Calculated properties

crystal, space group, system, functional, remark, result
IrSb2, P21/c, Ir vacancy, r2SCAN with HSE06 band edges, -, number of singly occupied orbitals in the +1 charge state 0.00; number of singly occupied orbitals in the 0 charge state 1; number of singly occupied orbitals in the -1 charge state 2
lime (CaO), -, Na atom occupying a Ca lattice site, r2SCAN with HSE06 band edges, further charges may be stable, number of singly occupied orbitals in the 0 charge state 1; number of singly occupied orbitals in the -1 charge state 0.00